Computed values

Formula	Space group	Case	Method	Remark	Result
interstitial C atom beneath the tetragonal WSi2(112) surface with Si termination	-	1.2 C atoms/nm², most stable site up to 2.15 Å deep	rev-vdW-DF2	-	Δr_max (host atoms) 0.93 Å; host deformation energy 1.91 eV
zinc blende gallium arsenide	F-43m	As_i, charge 0, spin 1/2, about Cs symmetry, nucleus: As with 1 As at 2.38 Å and 3 Ga at 2.38 to 2.59 Å, part of the defect, 2.38 Å from the atom with the most spin	PBEsol on HSE06 geometries	the isotropic part lacks core polarization; in a test radical the isotropic part was over 25% off the all-electron value	Fermi contact hyperfine constant of ⁷⁵As -12.8 MHz; ⁷⁵As anisotropic hyperfine constant b (A∥ = a + 2b) 75.9 MHz
the gas-phase dissociation InMe2(NHtBu)⁻ → InMe(NHtBu)⁻ + CH3	-	-	ωB97M-V//ωB97X-D3(BJ)	not checked against measurements	dissociation energy at 0 K 1.46 eV
ordered Si0.5Ge0.5	F-43m	struck Si lattice atom, bonded to 4 Ge, 144-atom cell at 0 K, kicked about 3° off [111], 3° from pointing at a bonded neighbour, on a line that passes 0.1 Å from the Ge atom 2.4 Å ahead	r²SCAN molecular dynamics	not checked against measurements	stored energy of the relaxed damage for a recoil energy of 15.7 eV 6.92 eV; stored energy of the relaxed damage for a recoil energy of 17.2 eV 6.82 eV
elementary step CH3CHCH2* → CH2CHCH2* + H* on CoSi(100) (Co/Si termination, Si precoverage 15.4 nm⁻²)	-	1.17 nm² cell	harmonic transition-state theory on optB88-vdW//rev-vdW-DF2	the same calculation in rev-vdW-DF2 missed its lab check on clean surfaces' barriers; the barrier may be too high, as the path starts above the reactants' lowest state; the surface itself rearranges; the layer rearranges into a higher form than its reference, and a lower one may exist	log10 of the fraction of gas-phase collisions with the surface that lead to reaction at 300 °C -3.7
amorphous In-Ga-Zn oxide (In:Ga:Zn = 3:1:1)	-	O atom (bonded to 1 In, 1 Ga and 2 Zn; 3.01 Å from the defect) at interstitial H (charge -1; as a hydroxyl; nearest metals Zn at 2.3 Å, Zn at 2.5 Å, In at 2.5 Å, In at 2.8 Å and Ga at 3.0 Å)	HSE06 on r²SCAN geometries	such values missed their lab check; a learned potential made the glass; metals trap two of the electrons, and in HSE06 such forms are almost never as stable as charge +1; includes a lasting rearrangement of the glass	electric quadrupole coupling constant C_Q of the O-17 nucleus -3.02 MHz
unsupported (010) nanosheet comprising 6 cationic layers of m-Hf0.5Zr0.5O2 (P21/c)	-	Hf and Zr in alternate planes, bare	r²SCAN+rVV10	not checked against measurements	longitudinal surface stress along the 5.11 Å edge of the surface cell (negative if compressive) 0.84 N/m; surface stress σs perpendicular to the 5.11 Å cell vector (negative if compressive) 4.82 N/m; absolute off-diagonal component of the surface stress tensor, with one axis along the 5.11 Å cell edge 0.38 N/m
gas-phase reaction tmeda → 2 CH3N(CH2)CH3	-	tmeda: tetramethylethylenediamine	a collision-limit estimate on r²SCAN-D4//PBE0-D3(BJ) with Lindemann falloff	not checked against measurements	log10 of the upper limit to the rate constant in s⁻¹ at 300 °C in 100 Pa of N2 -3.1